compound	symmetry	system	theory	result
Gd<sub>3</sub>BiO<sub>3</sub>	C2/m	-	r²SCAN	maximum local magnetic moment 6.86 μ_B; magnetization 0.00 T; energy gain of the FM state over the most stable alternative spin configuration -9 meV per magnetic atom
Ti2Si	I4/mcm	-	r²SCAN	rigidity modulus 109 GPa; Young's modulus E 263 GPa
Cr2Sb2O11	R32	-	r²SCAN+U	ρ<sub>calc</sub> 4.16 g/cm³; formation energy with respect to competing phases 61 meV per atom
CdZnSi<sub>2</sub>P<sub>4</sub>	I-4	-	r²SCAN	average volume per atom 20 Å^3/atom
Ti2Nb5Mo4	I4/mmm	-	r²SCAN	ρ<sub>calc</sub> 8.52 g/cm³; formation energy with respect to competing phases 40 meV per atom; cohesive energy (E<sub>coh</sub>) 5.89 eV per atom; D(E<sub>F</sub>) 1.24 per eV per atom
AgZnInTe<sub>3</sub>	I-42d	temperature: 300	r²SCAN	max. principal κ<sub>L</sub> (300 K, BTE, r2SCAN) 2.35 W/m·K; κ<sub>L</sub> (avg., isotopically pure, 300 K, r2SCAN-BTE) 2.21 W/m·K; r2SCAN BTE 4ph share of heat-carrying phonon scattering at T = 300 K 20.9 %; mean free path above which phonons carry half of the heat at 300 K (Boltzmann transport, r²SCAN) 120.0 nm; BTE-calculated LTC along the a axis at 300 K using r2SCAN 2.35 W/m·K; b-axis κ<sub>l</sub> at T = 300 K obtained by solving the BTE with the r²SCAN functional 2.35 W/m·K
Zn2Ti3O8	P4332	-	r²SCAN+U	theoretical bandgap 3.3 eV
Na<sub>2</sub>Ti<sub>6</sub>O<sub>13</sub>	C2/m	(100) surface	r²SCAN	surface energy per unit area 0.7 J/m2